Formula, Symmetry, Theory, Remark, Result
TiIn2NaI6, P1, r²SCAN+U+rVV10, -, electron effective mass along a direction 14° from [10−1] 3.2 m_e; effective electron mass at 15° to the b* axis 4.4 m_e; electron effective mass along a direction 20° from [101] 9.5 m_e
CrBi2Tl3Te6, C2/m, r²SCAN+rVV10, -, DOS(E_F) 0.027 per eV per atom
SnSe3, P2_1/m, r²SCAN+rVV10, -, K_0 21 GPa
Y3Zn4Sn4, Immm, r²SCAN, -, average Bader volume of Y 18.2 Å^3; average Bader volume of Zn 19.2 Å^3; average Bader volume of Sn 29.7 Å^3
Sc2N, R-3m, r²SCAN, -, Bader partial charge averaged over N sites -2.08 e
Ni4Zr3Si2, P-62m, r²SCAN, -, unscreened intraband plasma energy 3.12 eV; smallest principal Drude plasma energy ħω_p 2.19 eV; position of the lowest plasmon resonance 16.44 eV; solar absorptance of an opaque sample 44 %; daylight transmission at 10 nm thickness 18 %; hyperbolic bandwidth 0.00 eV
GeRuS, Pmn2_1, r²SCAN, -, electron effective mass 0.80 m_e
AgZn8Ga2, C2/m, r²SCAN, -, unscreened intraband plasma energy 5.90 eV; smallest principal Drude plasma energy ħω_p 4.91 eV; position of the lowest plasmon resonance 12.38 eV; Q_LSP (−ε′/ε″) at 633 nm 0.75; solar absorptance of an opaque sample 21 %; daylight transmission at 10 nm thickness 9 %
SnGaIn5, Imma, r²SCAN, -, N(E_F) with SOC 0.47 per eV per atom
Ag6Zn5Al, Cmmm, r²SCAN, -, "Drude plasma energy ħΩ_p 8.26 eV; root-mean-square Fermi velocity 13.6 ×10⁵ m/s; λ × ρ_0 10.1 ×10⁻¹⁶ Ω m²; ω_p,min 8.11 eV; ω_p,max 8.53 eV; ρ_0λ along the best axis 9.45 ×10⁻¹⁶ Ω m²"
Pd2RbTe3, R-3m, r²SCAN+rVV10, -, convex hull distance ΔE_hull 9 meV atom⁻¹; E_coh 3.48 eV/atom; ρ_calc 6.18 g/cm^3; SOC-corrected formation energy -0.600 eV/atom
VFe2Pd9, P4/mmm, r²SCAN, -, vanadium site moment 1.55 μ_B; iron site moment 3.60 μ_B
ZnSeO3, Pnma, r²SCAN, -, zinc electric field gradient (V_zz) -4.22 ×10²¹ V/m²; quadrupole asymmetry parameter for zinc 0.75; magnitude of C_Q(Zn) 12.5 MHz; highest nuclear quadrupole resonance frequency of zinc 3.44 MHz; selenium electric field gradient (V_zz) -36.8 ×10²¹ V/m²; quadrupole asymmetry parameter for selenium 0.10
In2CuS4, I-4, r²SCAN, elastically unstable, ρ_calc 4.27 g/cm^3
Mg5Sn2Ge2, Cmce, r²SCAN, -, DOS(E_F) 0.17 per eV per atom
cuspidine-type Ga2Pr4O9, -, r²SCAN, -, electron effective mass 0.51 m_e
TiTaC, C2/m, r²SCAN, -, stiffness matrix element C44 190 GPa; stiffness matrix element C55 148 GPa; stiffness matrix element C66 138 GPa; stiffness matrix element C15 40.2 GPa; stiffness matrix element C25 18.6 GPa; stiffness matrix element C35 -53.4 GPa
SnIn6Mg5, Immm, r²SCAN, -, interband contribution to ε_2 at 3 eV 6.1; interband contribution to ε_2 at 5 eV 1.2
VNiB3, Cmcm, r²SCAN, -, DOS(E_F) 0.37 per eV per atom
PaNa2Rb2Se4, C2/m, HSE06, -, theoretical minimum direct band gap 2.49 eV
Sc6Ir5Ge, Immm, r²SCAN, -, germanium electric field gradient (V_zz) 0.74 ×10²¹ V/m²; quadrupole asymmetry parameter for germanium 0.73; magnitude of C_Q(Ge) 3.49 MHz; highest nuclear quadrupole resonance frequency of germanium 0.555 MHz
In4Zn3MgLa2, P-4m2, r²SCAN, -, lanthanum electric field gradient (V_zz) 6.46 ×10²¹ V/m²; quadrupole asymmetry parameter for lanthanum 0.42; magnitude of C_Q(La) 32.2 MHz; highest nuclear quadrupole resonance frequency of lanthanum 6.77 MHz; magnesium electric field gradient (V_zz) -1.02 ×10²¹ V/m²; quadrupole asymmetry parameter for magnesium 0.00
Sn3TeSe8, R-3m, r²SCAN+rVV10, -, interband contribution to ε_2 at 0.5 eV 0.00; interband contribution to ε_2 at 0.75 eV 0.01; interband contribution to ε_2 at 1 eV 0.13; interband contribution to ε_2 at 1.25 eV 6.6; interband contribution to ε_2 at 1.5 eV 7.7; interband contribution to ε_2 at 2 eV 5.4
C10H10LiNO3, C2, r²SCAN+rVV10, -, average Bader volume of Li 3.1 Å^3; average Bader volume of C 9.3 Å^3; average Bader volume of O 17.4 Å^3; average Bader volume of N 13.1 Å^3; average Bader volume of H 6.1 Å^3